First-principles data

Crystal	Case	Functional	Remark	Common logarithm of the net per-site reaction rate in s⁻¹ at 150 °C, competition from other reactions ignored	Common logarithm of the net per-site reaction rate in s⁻¹ at 250 °C, competition from other reactions ignored	Common logarithm of the net per-site reaction rate in s⁻¹ at 350 °C, competition from other reactions ignored
a-HfO2 with an OH site density of 6.7 sites/nm²	reaction HfCl4 → HfCl3* + Cl* at a full inhibitor layer of butanoic acid (bound by nPrCOOH + OH* → C4H7O2* + H2O; 5.0 per nm²), surface cell area 1.19 nm², p = 10 Pa	transition-state theory on HSE06-D3(BJ)//r²SCAN+rVV10	not checked against measurements; from a constrained structure, not a true saddle; in the adsorbed product the ligand only bridges to the surface; one patch of a glass that a learned potential made; other bonds change too; the inhibitors move aside, over an unknown barrier; the product can fall back, so it assumes a further step that takes 1 s; the top may be a constrained point on the way into the layer; the top of the way in, as none of the reaction's own was located; with estimated vibrations	-9.6	-8.0	-7.6